First-principles data

Formula	System	Method	Remark	Result
vacuum-separated ZrO2 (011) slab containing 8 cation planes and constructed from the non-centrosymmetric orthorhombic structure (space group Pca2_1)	polarization along c, H2O adsorbed on both sides, 1 per side per 38 Å² surface cell	r2SCAN+rVV10	not checked against measurements; it may have no barrier to the lower form; only metastable	out-of-plane distance between metal-ion layers 1 and 2, numbered from the positively poled face 1.459 Å; out-of-plane distance between metal-ion layers 2 and 3, numbered from the positively poled face 1.993 Å; out-of-plane distance between metal-ion layers 3 and 4, numbered from the positively poled face 1.727 Å; out-of-plane distance between metal-ion layers 4 and 5, numbered from the positively poled face 1.895 Å; out-of-plane distance between metal-ion layers 5 and 6, numbered from the positively poled face 1.700 Å; out-of-plane distance between metal-ion layers 6 and 7, numbered from the positively poled face 1.930 Å
vacuum-separated Hf0.5Zr0.5O2 (010) slab containing 6 cation planes and constructed from the non-centrosymmetric orthorhombic structure (space group Pca2_1)	P ∥ c, alternating Hf/Zr planes, 1 HF(ads)/27 Å² on each face	r2SCAN+rVV10	not checked against measurements	vertical distance from cation layer 1 to cation layer 2, counted from the surface and averaged over the upper and lower faces 2.312 Å; vertical distance from cation layer 2 to cation layer 3, counted from the surface and averaged over the upper and lower faces 2.701 Å; vertical distance from cation layer 3 to cation layer 4, counted from the surface and averaged over the upper and lower faces 2.331 Å